First-principles data

Q: What does LDA give for the 8-formula-unit KTaO3 perovskite supercell with 2 Nb substituted for Ta (one special quasirandom structure, stress-free) (remark: not checked against measurements)?
A: The energy relative to 0.75 perovskite KTaO3 + 0.25 perovskite KNbO3 is 2.5 meV per formula unit.